DFT results

Compound & Symmetry & System & Functional & Result \\
\hline
A15 Ta3Au & Pm-3n & Nb substituting for Au, 25% Nb & r²SCAN & electronic density of states near the Fermi level (within about 0.4 eV) 0.806 states/eV per atom \\
SrTaIr$_{2}$Al & I$\bar{4}$m2 & Zn$_\text{Al}$, on 1 of 5 sublattice sites & rMS-RPBEl & electronic density of states near the Fermi level (within about 0.4 eV) 0.668 states/eV per atom \\
TiVNi$_{2}$Si$_{2}$Ge$_{2}$ & Fmmm & - & AM05 & electronic density of states near the Fermi level (within about 0.4 eV) 0.635 states/eV per atom \\
InBi & P4/nmm & P$_\text{Bi}$, on 1 of 16 sublattice sites & LDA & electronic density of states near the Fermi level (within about 0.4 eV) 0.355 states/eV per atom \\
PtSSe & P3m1 & P$_\text{S}$ (site 3 of 4), with 25% phosphorus & rVV10 & electronic density of states near the Fermi level (within about 0.4 eV) 0.230 states/eV per atom \\
Ru$_{2}$CoNi$_{2}$Al$_{3}$ & R3m & - & r²SCAN & electronic density of states near the Fermi level (within about 0.4 eV) 0.520 states/eV per atom; spin polarization around the Fermi energy -37.94 %; largest local magnetic moment (spin contribution) 2.180 Bohr magnetons \\
SnSi$_{3}$C & Cm & - & r²SCAN & electronic density of states near the Fermi level (within about 0.4 eV) 0.246 states/eV per atom \\
Co$_{3}$ZnC & R$\bar{3}$m & In$_\text{Zn}$, on 1 of 7 sublattice sites & PBEsol & electronic density of states near the Fermi level (within about 0.4 eV) 0.960 states/eV per atom; spin polarization around the Fermi energy -23.99 %; net spin magnetic moment per cell 6.177 Bohr magnetons; largest local magnetic moment (spin contribution) 0.347 Bohr magnetons \\